Calculations on a Zn substitutional on Mg (Zn_Mg) in B1 magnesium oxide (charge +1, spin 1/2, about D2h symmetry, nucleus: Mg with 6 O at 2.07 to 2.13 Å, 2.13 Å from the atom with the most spin, mean of 4 alike) with PBEsol on HSE06 geometries (remark: not a gapped ground state in this method; the isotropic part lacks core polarization) yield an isotropic ²⁵Mg hyperfine coupling a of 0.83 MHz and an axial ²⁵Mg hyperfine coupling b (A∥ = a + 2b) of 0.06 MHz.

With r2SCAN on HSE06 geometries, we obtain for a defect pair of substitutional Si and substitutional Mg (Si_C–Mg_C) in diamond (carbon) (charge -1, spin 1/2, about Cs symmetry, nucleus: Mg with 9 C at 1.80 to 2.22 Å and 1 Si at 2.22 Å, part of the defect, 1.8 Å from the atom with the most spin) (remark: the isotropic part lacks core polarization) an isotropic ²⁵Mg hyperfine coupling a of 4.09 MHz and an axial ²⁵Mg hyperfine coupling b (A∥ = a + 2b) of -2.07 MHz.

Calculations on a defect pair of a Mg substitutional on Al and a Mg substitutional on Al (Mg_Al–Mg_Al) in theta-aluminum oxide (charge +1, spin 3/2, on the Al site with 4 O at a mean 1.77 Å and the Al site with 6 O at a mean 1.93 Å, about C1 symmetry, nucleus: Mg with 6 O at 1.96 to 2.12 Å, part of the defect, 2.06 Å from the atom with the most spin) with DD-PBE0 on HSE06 geometries (remark: the isotropic part lacks core polarization) yield an isotropic ²⁵Mg hyperfine coupling a of 0.73 MHz and an axial ²⁵Mg hyperfine coupling b (A∥ = a + 2b) of -0.11 MHz.